First-principles data

* Si3C2Sn [P3m1]: rev-vdW-DF2 enthalpy of formation 0.1 eV/atom
* Cs3BiCl6 [Fm-3m]: DFT-LDA enthalpy of formation -1.7 eV/atom
* PtSn2 [P31m]: GGA-PBE enthalpy of formation -0.3 eV/atom
* CsCdI2Br [Fmmm]: GGA-PBEsol enthalpy of formation -1.2 eV/atom
* Ti4In2CO [P-3m1]: DFT-LDA (remark: doubtful: it includes the strain energy of another functional's geometry) enthalpy of formation -1.2 eV/atom
* KYOS [Pmm2]: GGA-PBEsol enthalpy of formation -2.1 eV/atom
* SnMgSeTe [P3m1]: GGA-PBE enthalpy of formation -0.6 eV/atom
* AuIn3 [P42/mnm]: DFT-LDA enthalpy of formation 0.0 eV/atom
* Ca3AsSb [Pm-3m]: AM05 enthalpy of formation -0.9 eV/atom
* NaSbO2 [R-3m]: r2SCAN meta-GGA (remark: doubtful: it includes the strain energy of another functional's geometry) enthalpy of formation -1.3 eV/atom
* GeSiO4 [R-3m]: GGA-PBEsol (remark: doubtful: it includes the strain energy of another functional's geometry) enthalpy of formation -2.0 eV/atom
* CdMnO2 [R-3m]: GGA-PBE enthalpy of formation -1.1 eV/atom
* ordered InP0.5Sb0.5 [R-3m]: revPBE+D3(BJ) (remark: doubtful: it includes the strain energy of another functional's geometry) enthalpy of formation 0.0 eV/atom
* HfSiGe2 [P-4m2]: rVV10 enthalpy of formation 0.4 eV/atom
* LaB3O6 [C2]: GGA-PBEsol (remark: doubtful: it includes the strain energy of another functional's geometry) enthalpy of formation -2.8 eV/atom
* NiSn3P4 [I-42m]: MACE-MPA-0 (machine-learned potential) enthalpy of formation -0.1 eV/atom